DFT results

The lithium–sodium complex (Li_{Mg}–Na_{Mg}) in MgO (charge 0, spin 1, about C2v symmetry, nucleus: Mg with 6 O at 2.07 to 2.15 Å, 2.15 Å from the atom with the most spin, mean of 4 alike) was studied in HSE06 hybrid DFT (remark: HSE06, which gave the structure, may spread the hole too far), where its quadrupole coupling eQVzz/h of ²⁵Mg equals 3.45 MHz, its field-gradient asymmetry η equals 0.13, its net spin on the atom (in its Voronoi cell) equals -0.006 electrons, its net s spin on the atom (in its PAW sphere) equals -0.001 electrons, its net p spin on the atom (in its PAW sphere) equals -0.001 electrons and its net d spin on the atom (in its PAW sphere) equals -0.001 electrons.